SCAN gives β-Si3N4(0001) in P63/m (thickness t = 7.3 Å) an ionisation energy of 6.04 eV.